Computed values

AlNiO₃ in R3c, No. 161 was studied in MGGAC, where its net magnetic moment μ equals 0.20 Bohr magnetons per atom.

FNdTe in P4/nmm, No. 129 was studied in PBEsol+SOC, where its net magnetic moment μ equals 1.02 Bohr magnetons per atom.

Within r²SCAN, Ba₂Ge₂NiO₇ in P4̄2₁m, No. 113 is found to have a net magnetic moment μ of 0.17 Bohr magnetons per atom.

Within r²SCAN, BaF₆NaV in P312, No. 149 ((0001) plane strained biaxially by +1%) is found to have a net magnetic moment μ of 0.22 Bohr magnetons per atom.

Within r²SCAN, Ag₈V in I4/mmm, No. 139 is found to have a net magnetic moment μ of 0.40 Bohr magnetons per atom.

O₄V₂Zn in R3m, No. 160 (AFM, alternating (112̄0) planes) was studied in HSE, where its net magnetic moment μ equals 0.00 Bohr magnetons per atom.

Al₆MoW in C2/m, No. 12 was studied in WC, where its net magnetic moment μ equals 0.01 Bohr magnetons per atom.

Within GGA-PBEsol, Cl₂CoF₂Na₂ in C2/m, No. 12 (up-down-up-down spin configuration) is found to have a net magnetic moment μ of 0.00 Bohr magnetons per atom.